First-principles data

We ran EAM (force field) on Co2Cu (P-3m1, no. 164) and found that its G_H is 60.89 GPa, its VRH Young's modulus is 161.0 GPa, its elastic tensor component C11 is 261.6 GPa, its elastic tensor component C12 is 111.3 GPa, its elastic tensor component C13 is 84.08 GPa and its elastic tensor component C33 is 276.7 GPa.

We ran DFT (PBEsol) on Co4NiRh (P3m1, no. 156) (remark: doubtful) and found that its MAE per atom (> 0 for easy axis) is 0.048 meV/atom and its magnetocrystalline anisotropy energy density (positive for an easy axis) is 0.700 MJ/m³.

We ran SevenNet-0+D3(BJ) (machine-learned potential) on Pt5S8Se2 (P-3m1) (at 0.5 GPa) and found that its average volume per atom is 17.9 Å^3/atom.

We ran TASK on tricesium hexafluoroaluminate (Cs3AlF6) (I4/mmm, no. 139) (remark: doubtful) and found that its electron effective mass is 1.40 m₀.